DFT results

DFT-r2SCAN gives Mn dopant at the coincident-lattice interphase boundary between Ir(111) and body-centred cubic Ta(110) (solute coverage 1 atom per 0.77 nm², 6:5 coincidence cell, 19.5° rotation, Ta strained 0.8% and -1.3%) (remark: not checked against measurements; an idealized interface, with no sites tried inside the Ta; the conductor would break within itself first) an energy of segregation to the free tantalum fracture surface from substitutional solution in bulk iridium (negative when exothermic) of 0.99 eV.
DFT-r2SCAN gives Sn at the coincidence interface of Ir(111) with Ta-terminated WC-type TaN(0001) (one solute atom per 1.02 nm², matched at 16:13 surface cells, rotated by 13.9°, TaN strained by 2.7% and 2.7%) (remark: not checked against measurements; an idealized interface, with no sites tried inside the TaN; the host has moments that may be an artifact; the conductor would break within itself first) a solute segregation energy to the free Ir fracture surface relative to a substitutional site in bulk Ir (negative if bound) of -2.28 eV.
DFT-r2SCAN gives Ta at the fcc Ir Σ7 (321)[-111] symmetric tilt GB (solute coverage of one atom per 0.83 nm²) (remark: not checked against measurements) a surface segregation energy from a substitutional site in bulk Ir, solute at its most stable site on either fracture surface (negative if bound) of -0.33 eV.
DFT-r2SCAN predicts that Cu-segregated Ir(111)/wz-AlN(000-1) coincidence interface, N-terminated (A = 0.77 nm² per solute, coincidence lattice of 4:3 surface meshes, azimuthal rotation 30°, AlN strained by 1% and 1%) (remark: not checked against measurements; an idealized interface, with no sites tried inside the AlN; the fracture surfaces are metastable) has a solute segregation energy to the free Ir fracture surface relative to a substitutional site in bulk Ir (negative if bound) of -1.86 eV.
DFT-r2SCAN predicts that Co segregated to the coincidence interface between Ir(111) and TiN(001) (A = 1.02 nm² per solute, coincidence lattice of 16:11 surface meshes, azimuthal rotation 4.3°, TiN strained by 3.6% and 0.3%) (remark: not checked against measurements; an idealized interface, with no sites tried inside the TiN) has a ΔE_seg (free surface) for a solute moving from a bulk Ir substitutional site onto the TiN fracture surface, negative if bound of 2.39 eV.
DFT-r2SCAN predicts that Ru at the coherent interface of Ir(111) with Ru(0001) (solute coverage 1 atom per 0.77 nm², 1:1 coincidence cell, 0° rotation, Ru strained 0.5% and 0.5%) (remark: not checked against measurements; an idealized interface, with no sites tried inside the Ru; the conductor would break within itself first) has a solute segregation energy to the free Ir fracture surface relative to a substitutional site in bulk Ir (negative if bound) of -0.11 eV.